First-principles data

We ran PBEsol+DMFT on Cl substituting for S (Cl_{S}) in WMoSSe3 [#160] (substitution level 1/4) and found that its largest persistent d-electron local moment in the paramagnet is 0.206 Bohr magnetons and its largest instantaneous d-shell magnetic moment is 1.782 Bohr magnetons.
When Hf3Co4Si4 [Immm] is calculated with PBEsol+DMFT, the largest persistent d-electron local moment in the paramagnet is 0.140 Bohr magnetons and the largest instantaneous d-shell magnetic moment is 1.391 Bohr magnetons.
When Cl substituting for S (4-fold site) in LaScNiS3 [P21/m] (1 in 12) is calculated with PBEsol+DMFT, the largest persistent d-electron local moment in the paramagnet is 0.099 Bohr magnetons and the largest instantaneous d-shell magnetic moment is 0.959 Bohr magnetons.
When ScHfRhCo [#216] is calculated with PBEsol+DMFT, the largest persistent d-electron local moment in the paramagnet is 0.478 Bohr magnetons, the largest instantaneous d-shell magnetic moment is 1.486 Bohr magnetons and the quasiparticle mass renormalization is 1.501.
We ran PBEsol+DMFT on V2Se [#129] and found that its largest persistent d-electron local moment in the paramagnet is 0.258 Bohr magnetons, its largest instantaneous d-shell magnetic moment is 1.903 Bohr magnetons and its quasiparticle mass renormalization is 1.295.
We ran PBEsol+DMFT on a (110)-oriented surface of MnAl [#221] (slab thickness = 6.2 Å) and found that its largest persistent d-electron local moment in the paramagnet is 3.387 Bohr magnetons and its largest instantaneous d-shell magnetic moment is 3.548 Bohr magnetons.
When neutral antisite Ge on the Cu sublattice (Ge_{Cu}) in CaCoCuGe2 [#119] (25 atoms per supercell) is calculated with PBEsol+DMFT, the largest persistent d-electron local moment in the paramagnet is 0.423 Bohr magnetons and the largest instantaneous d-shell magnetic moment is 1.418 Bohr magnetons.
When Sc2MnAgC [#123] is calculated with PBEsol+DMFT (remark: not the ground state), the largest persistent d-electron local moment in the paramagnet is 2.668 Bohr magnetons and the largest instantaneous d-shell magnetic moment is 3.052 Bohr magnetons.